Computed values

[DD-PBE0 on HSE06 geometries] cubic diamond (carbon), substitutional nitrogen adjacent to substitutional beryllium, charge 0, spin 1/2, about Cs symmetry, nucleus: C with 4 C at 1.49 to 1.55 Å, 1.49 Å from the atom with the most spin: isotropic HFCC for ¹³C = -10.7 MHz, axial component b of the carbon-13 hyperfine tensor (A∥ = a + 2b) = 1.86 MHz, spin density integrated over the atom's Voronoi cell = 0.004 electrons
[PBEsol on HSE06 geometries] 4H-SiC (P63mc), Ga on Si's site next to Ga on Si's site, 4H polytype, charge -1, spin 1/2, on the hexagonal site of Si and the hexagonal site of Si, about Cs symmetry, nucleus: C with 2 Si at 1.82 to 1.83 Å and 2 Ga at 2.01 to 2.03 Å, with the most spin: isotropic HFCC for ¹³C = 16.2 MHz, axial component b of the carbon-13 hyperfine tensor (A∥ = a + 2b) = 21.6 MHz, spin density integrated over the atom's Voronoi cell = 0.230 electrons